{"formula": "CdCl₂", "case": "freestanding sheet", "xc": "r2SCAN+rVV10", "calculated minimum direct band gap [eV]": 4.613}
{"formula": "Bi2Se2Te", "case": "sheet, two layers, parallel, Se over Bi", "xc": "PBE+rVV10L", "E_vac − E_VBM [eV]": 5.57}
{"formula": "Zn₂PBr", "case": "freestanding sheet", "xc": "r2SCAN meta-GGA", "remark": "doubtful: it includes the strain energy of another functional's geometry", "formation energy from the elements [eV atom⁻¹]": -0.52}
{"formula": "ordered Mo₀.₅W₀.₅SSe₀.₇₅Te₀.₂₅", "sg": "Pm", "case": "(1,1) superlattice", "xc": "DFT-LDA", "hole conductivity effective mass (directional harmonic mean) [mₑ]": 0.881}